Computed values

According to rev-vdW-DF2, cyclo[CH(SiH2)CHCHCHCH] on Ru/Si-terminated CsCl-type RuSi(110) has a minimum adsorbate–surface Si–Ru distance of 2.40 Å, a shortest bond from adsorbate Si to surface Si of 2.65 Å, a minimum adsorbate–surface H–Ru distance of 1.75 Å, a minimum adsorbate–surface C–Ru distance of 2.27 Å, a longest silicon-hydrogen bond length in the adsorbate of 1.72 Å and a d(Si–C) in the adsorbate of 1.96 Å.
According to r2SCAN+rVV10, SiF2 on (1×1)-H/Ru(0001), H at fcc sites (coverage 0.99 per nm², intact) (remark: a bond of the surface opens) has a shortest Si-Ru bond length between adsorbate and surface of 2.31 Å, a shortest Si-H bond length between adsorbate and surface of 1.71 Å and a largest change in Si-F bond length on adsorption of -0.006 Å.